[r2SCAN] RhCoHf₂ (Fm3̄m): volume = 16.7 Å³ per atom
[r2SCAN] NaLiTiN2 (C2/m): nearest neighbours (Ti–N) = 1.92 Å, nearest neighbours (Li–N) = 1.97 Å, nearest neighbours (Na–N) = 2.35 Å
[r2SCAN] CaLaCuAl (F-43m): permittivity at 633 nm (ε1) = 1.6, permittivity at 633 nm (ε2) = 21
[r2SCAN] SnInPd₄Sr₂ (P3̄m1): resistivity times mean free path along worst axis = 41.3 ×10⁻¹⁶ Ω m²